low-density a-InGaZnO4 (ρ = 5.53 g/cm³), O atom (bonded to 4 In; 2.54 Å from the defect) at interstitial H (charge -1; as a hydroxyl; nearest metals In at 2.5 Å, Ga at 2.6 Å, In at 2.8 Å, In at 2.8 Å and Zn at 2.9 Å) by DFT-r2SCAN (remark: such values missed their lab check; a learned potential made the glass; it may ionize in a larger cell; metals trap two of the electrons, and in HSE06 such forms are almost never as stable as charge +1) -> NQCC C_Q for ¹⁷O -1.57 MHz, asymmetry η_Q of the quadrupole coupling tensor 0.65
Si, Zr interstitial, total magnetic moment 3 μB for q = +1 and 2 μB for q = 0 by HISS (remark: the spin is unsure) -> mass-weighted displacement ΔQ between charge states +1 and 0 0.80 amu^½ Å, largest atomic displacement between the +1 and 0 charge states 0.04 angstrom
α-quartz SiO2 in P3_221, Cr substitutional on Si, net magnetization 3 μB (q = -1), 4 μB (q = -2), metastable geometry for q = -2 by HISS + one-dimensional multiphonon theory with HSE06 coupling (remark: other routes probably dominate; the repulsion is overstated; such values missed their lab check badly, and real capture can be far faster) -> direct NMP electron capture cross section, 300 K, charge state -1 7.6e-24 cm²
Ru(0001), with a quarter layer of O in hcp hollows (2×2), surface Ru atom (bonded to 9 Ru, and to Cl of the adsorbate; 1.2 Å below the adsorbate-free surface's top heavy atom) beside reacted HCl (split into Cl (on Ru) and H (on Ru)), coverage 0.99 per nm² by r2SCAN+rVV10 (remark: other products may be lower) -> shortest Ru-Ru bond distance 2.56 angstrom, d_max(Ru–Ru) 2.73 angstrom, ruthenium–chlorine bond distance to the adsorbate 2.45 angstrom
baddeleyite-type HfO2, diffusion of interstitial Pd, path: the lowest for long-range travel within one plane, charge +2 by DFT-r2SCAN (remark: a rival form or path lies close; not checked against measurements) -> diffusion barrier at -1.5% volume change under isotropic (hydrostatic) strain 3.975 eV, diffusion barrier at +1.5% volume change under isotropic (hydrostatic) strain 3.477 eV, E_m at -2% biaxial (001) in-plane strain 3.277 eV, hopping barrier at ε = -1% under uniaxial stress σ ∥ [100] 3.752 eV, hopping barrier at ε = +1% under uniaxial stress σ ∥ [100] 3.672 eV